K3FeCl5 (I422)
functional: HSE06 hybrid DFT
computed minimum vertical gap between the valence and conduction bands: 3.67 eV

C$_{16}$H$_{12}$Cl$_2$HgN$_4$O$_2$ (P-1, #2)
functional: r2SCAN+rVV10
computed minimum vertical gap between the valence and conduction bands: 2.68 eV
computed E$_g$^SOC: 2.16 eV